Calculated properties

At the r2SCAN ΔSCF level, a W-on-Mo substitution (W_Mo) in 2H-MoS2 (#194) (2H polytype, at the measured lattice, charge 0, atom: S with 1 W at 2.40 Å and 2 Mo at 2.41 Å, 2.4 Å from the defect) (remark: such values missed their lab check, which had only other elements) shows a core-level S 2p binding-energy shift (relative to the perfect crystal) of 0.06 eV, an initial-state part of the S 2p shift (relative to the perfect crystal) of 0.01 eV and a final-state (screening) part of the S 2p shift (relative to the perfect crystal) of 0.05 eV.

At the HSE06 ΔSCF on r2SCAN geometries level, the complex formed by a S-on-O substitution and a Zr-on-Si substitution (S_O–Zr_Si) in alpha-quartz SiO2 (#154) (charge 0, atom: S with 1 Si at 2.05 Å and 1 Zr at 2.40 Å, part of the defect) (remark: such values missed their lab check, which had only other elements) shows a core-level S 2p binding-energy shift (relative to S on O's site at charge 0) of -0.63 eV.

At the r2SCAN ΔSCF level, the complex formed by a N-on-S substitution and interstitial H (N_S–H_i) in 2H-WS2 (#194) (2H polytype, at the measured lattice, charge 0, atom: S with 3 W at 2.40 to 2.42 Å, 3.1 Å from the defect) (remark: such values missed their lab check, which had only other elements) shows a core-level S 2p binding-energy shift (relative to the perfect crystal) of -0.04 eV, an initial-state part of the S 2p shift (relative to the perfect crystal) of -0.05 eV and a final-state (screening) part of the S 2p shift (relative to the perfect crystal) of 0.01 eV.